r2SCAN gives triclinic SrAuSnF7 (P1) a ΔHf of -2.77 eV per atom.

r²SCAN+U+rVV10 gives Cu2CoSbO5 (C2/m) an average volume per atom of 12.0 Å^3/atom.

r²SCAN+rVV10 gives hexagonal MoMnSb2 (P63/m) a ρ of 6.33 g/cm^3, an energy relative to the most stable decomposition products of 178 meV per atom, a cohesive energy Ec of 3.71 eV per atom and an electronic density of states at the Fermi level N(EF) of 0.19 per eV per atom.

r2SCAN gives triclinic CaMgFeTe3 (P1) a magnetization M of 0.00 Bohr magnetons per atom.

r2SCAN gives Ni9Rh4In3 (P-43m) a ΔHf of -0.02 eV per atom.

r2SCAN gives orthorhombic Fe2Ni (Pnma) a G-modulus of 40 GPa and a Young's modulus E of 111 GPa.

r2SCAN predicts that monoclinic BeGa2GeN4 (Pc) has an average volume per atom of 10.3 Å^3/atom.

r2SCAN gives tetragonal LaTh3Cr8Si8 (P4/mmm) a largest site-resolved magnetic moment of 3.02 μ_B, a saturation magnetic polarisation Js of 0.00 T, a magnitude of the spin polarization at the Fermi level of 0.00 % and an energy of the lowest non-ferromagnetic order relative to the ferromagnetic state of -345 meV per magnetic atom.

r2SCAN gives tetragonal Pd8Sb (I4/mmm) a G-modulus of 36 GPa and a Young's modulus E of 100 GPa.

r²SCAN+U+rVV10 gives monoclinic HoCoFeCl7 (C2) (remark: 4f moments left out; the magnetic order is undecided) a magnetization M of 0.00 Bohr magnetons per atom.

r2SCAN gives tetragonal ReRu2Ir5 (P4/mmm) a calculated energy band gap of 0.00 eV.

r2SCAN gives cubic Ni3Se4(311) (Fd-3m) a surface energy γ of 0.66 J/m^2.

r2SCAN gives triclinic AcMnN2 (P1) a G-modulus of 62 GPa and a Young's modulus E of 158 GPa.

r²SCAN+rVV10 gives monoclinic MoTcBr7 (P2/c) a ΔHf of -0.65 eV per atom.

HSE06 gives orthorhombic CdAlSbSe (Pmn21) a calculated energy band gap of 1.48 eV.

r2SCAN gives trigonal Mn2FeIr (P3121) a magnetization M of 0.00 Bohr magnetons per atom.

r²SCAN+U predicts that rhombohedral Mo2O3 (R-3c) has a ΔHf of -1.93 eV per atom.

r2SCAN gives GaAl3O6 (I41/amd) a ρ of 4.40 g/cm^3, an energy relative to the most stable decomposition products of -2 meV per atom and a cohesive energy Ec of 6.07 eV per atom.

r²SCAN with independent particles and HSE06's gap, at 589 nm gives orthorhombic CaBe(CO3)2 (C2221) (gap: HSE06, wavelength: 589, thickness: 500) a n at 589 nm (for ħω < direct Eg) of 1.53 and a birefringence at 589 nm (if below the direct band gap) of 0.084.

HSE06 gives cubic K2SiH6 a calculated energy band gap of 3.11 eV.

r²SCAN+rVV10 predicts that triclinic SnS6(001) (P-1) has a surface energy γ of 0.11 J/m^2.

r²SCAN+rVV10 gives orthorhombic La3MoS6 (Pnnm) a magnetization M of 0.00 Bohr magnetons per atom.

r2SCAN gives tetragonal KAlBi (P4/nmm) a ρ of 4.39 g/cm^3, an energy relative to the most stable decomposition products of 154 meV per atom, a cohesive energy Ec of 2.45 eV per atom and an electronic density of states at the Fermi level N(EF) of 0.25 per eV per atom.

r2SCAN predicts that trigonal Cs2PtHg(11-20) (P-3m1) has a work function of 1.89 eV.

When MgF2 (P42/mnm) is measured, the band gap is 12.2 eV. HSE06 gives fluorite-type MgF2 (Fm-3m) a calculated smallest direct band-gap energy Eg,dir of 9.41 eV.

In experiments on Co2Si (Pnma), the Young's modulus is 150 GPa. r2SCAN predicts that α-Co2Si has a G-modulus of 117 GPa and a Young's modulus E of 302 GPa.

r²SCAN+rVV10 gives triclinic Zn3O2Te (P1) a ρ of 5.76 g/cm^3, an energy relative to the most stable decomposition products of 74 meV per atom and a cohesive energy Ec of 3.42 eV per atom.

r²SCAN+U predicts that FeMoO4 (P2/c) has a largest site-resolved magnetic moment of 3.42 μ_B and a saturation magnetic polarisation Js of 0.00 T.

r2SCAN predicts that RbOs(BO3)2 (R-3) has a G-modulus of 33 GPa and a Young's modulus E of 84 GPa.

r²SCAN linear response gives trigonal Mn2FeNi9 (P-3m1) (transition: Curie) a linear-response mean-field estimate of the Curie point of 1972 K, a Weiss temperature from linear-response exchange parameters of 1971 K and a magnon bandwidth from linear-response theory of 257 meV.

HSE06 predicts that monoclinic Al4Ge3SiSe4 (Pm) has a calculated smallest direct band-gap energy Eg,dir of 1.51 eV and a calculated Eg (with SOC) of 1.43 eV.

r2SCAN gives tetragonal Nb2V4InSn(103) (P4/mmm) a surface energy γ of 2.08 J/m^2.